a-InZnO (In:Zn = 1:2), O atom (bonded to 4 Zn; 2.90 Å from the defect) at interstitial H (charge +1; as a hydroxyl; nearest metals Zn at 2.4 Å, Zn at 2.6 Å, Zn at 2.6 Å, In at 2.7 Å and Zn at 2.8 Å); LAK on r2SCAN geometries (remark: such values missed their lab check; a learned potential made the glass); ¹⁷O quadrupolar coupling constant C_Q 2.20 MHz
bare W(110), reaction [C5H14NSi]* + Hf(OiPr)4 → OiPr* + [C5H14NSi]Hf(OiPr)3* (Hf(OiPr)4 = tetraisopropoxohafnium) at a full inhibitor layer of (dimethylamino)trimethylsilane (bound by SiMe3(NMe2) → SiC5H14N* + ½ H2; 2.0 per nm²), 1.48 nm² cell, gas at 10 Pa; transition-state theory on optB88-vdW//r2SCAN+rVV10 (remark: not checked against measurements; with estimated vibrations); log10 of the rate constant from the adsorbed state in s⁻¹ at 250 °C -11.7
Si, C–Zn complex (C<sub>i</sub>–Zn<sub>Si</sub>), charge -1, spin 1/2, about C2v symmetry, nucleus: Si with 4 Si at 2.33 to 2.36 Å, 3.19 Å from the atom with the most spin, mean of 4 alike; HSE06 (remark: a lower, rearranged state exists); ∫(ρ↑ − ρ↓) dV over the atom's Voronoi cell 0.030 electrons; net s-electron spin within the atom's projector augmented-wave sphere 0.004 electrons; PAW-sphere p spin population of the atom 0.009 electrons; d contribution to the site's PAW-sphere spin magnetisation 0.001 electrons
gas-phase reaction Hf(NCO)4 → Hf(NCO)3 + NCO; a collision-limit estimate on CCSD(T)//PBE0-D3(BJ) (remark: not checked against measurements); log₁₀ of the upper-bound high-pressure-limit rate coefficient in s⁻¹ at 200 °C -39.1; log₁₀ of the upper-bound high-pressure-limit rate coefficient in s⁻¹ at 300 °C -28.9; log₁₀ of the upper-bound high-pressure-limit rate coefficient in s⁻¹ at 400 °C -21.7
aqueous conversion of [Hf(C3H4O3)(OH)2(H2O)3] (pentagonal bipyramidal, singlet, ligand bound by 1 alcohol O and 1 carboxyl O) to [Hf(C3H4O3)(OH)2(H2O)2] (octahedral, singlet, ligand bound by 1 alcohol O and 1 carboxyl O), balanced by liquid water; ligand, in any protonation state: L-lactate; PBE0-D3(BJ)/SMD//B3LYP-D4 with no outer waters (remark: not checked against measurements); standard free energy change ΔG° at 25 °C -20.3 kJ/mol
CuAu-type InGaAs<sub>2</sub>, In antisite on the As site, spin state with total moment 1 μB for defect charge +1 and 0 μB for defect charge 0; HSE06 + one-dimensional multiphonon theory (remark: such values missed their lab check badly, and real capture can be far faster); hole capture cross-section σ<sub>p</sub> at 300 K via direct multiphonon emission, defect charge q = 0 before capture 2.6e-14 cm²; hole capture cross-section σ<sub>p</sub> at 150 K via direct multiphonon emission, defect charge q = 0 before capture 5.1e-14 cm²; hole capture cross-section σ<sub>p</sub> at 450 K via direct multiphonon emission, defect charge q = 0 before capture 1.8e-14 cm²; C<sub>p</sub> (300 K, direct multiphonon capture, defect charge q = 0 before capture) 4.6e-07 cm³/s; apparent activation energy E<sub>σ</sub> for hole capture at charge 0, from the cross-section near 300 K -0.03 eV
bond cleavage in Mo(NH)(OH)Cl* yielding Mo(NH)(OH)* and Cl* on the Mo/N-terminated (001) facet of β-phase Mo<sub>2</sub>N; optB88-vdW//rev-vdW-DF2 (remark: this method puts whole depositions too far uphill); energy of reaction with all species adsorbed separately -0.26 eV
InGaZnO<sub>4</sub> (amorphous, low density, 5.24 g/cm³), O atom (bonded to 1 In and 2 Zn at 1.86 to 2.05 Å), defect-free quenched configuration #8; r2SCAN with semicore states (remark: such values missed their lab check; a learned potential made the glass); ¹⁷O quadrupolar coupling constant C_Q 5.27 MHz
rutile TiO2 with 2 Al for Ti and 1 O vacancy in 16 formula units, lowest arrangement found, (110) film at +2% biaxial strain, space group Cm, the ideal rutile cell's axes a ≤ b; r2SCAN+rVV10 (remark: not checked against measurements; the rutile cell can't hold a distortion that may lower it; for one orientation of the dopants); cell length a 4.589 angstrom; unit cell parameter b 4.589 angstrom; c-axis lattice constant 3.000 angstrom; volume per f.u. 31.58 Å³; largest absolute difference between a cell angle and 90° 0.7 degrees
amorphous indium gallium zinc oxide with an atomic ratio of In:Ga:Zn = 2:1:3, Ga atom (neighbours O at 1.81, 1.84 and 1.86 Å; nearest metal Zn at 2.88 Å; 1.84 Å from the defect) with the most spin in its sphere at an O vacancy (charge +1; the missing O was bonded to 1 Ga and 3 Zn; nearest metals Ga at 1.8 Å, Zn at 1.9 Å, Zn at 2.4 Å, Zn at 2.4 Å and Zn at 3.3 Å); HSE06 on r2SCAN geometries (remark: a learned potential made the glass; it may ionize in a larger cell; this form is never the stable one in HSE06); s-channel spin population in the atom's projector augmented-wave sphere 0.050 electrons; atomic p spin population (PAW sphere) 0.076 electrons; l = 2 spin population in the atom's PAW augmentation sphere 0.014 electrons
NH<sub>2</sub>⁺ + HfF + 2e⁻ fragmentation channel of gas-phase HfF(NH<sub>2</sub>) under electron impact; r2SCAN-D4//ωB97X-D3(BJ) (remark: not checked against measurements; the spin-orbit correction may lower a closed shell slightly too much); thermodynamic threshold energy at 0 K 15.46 eV
gas-phase dissociative electron attachment e⁻ + GeH3(NHMe) → GeH3 + NHMe⁻; r2SCAN-D4//ωB97X-D3(BJ) (remark: not checked against measurements); thermodynamic threshold energy at 0 K 2.73 eV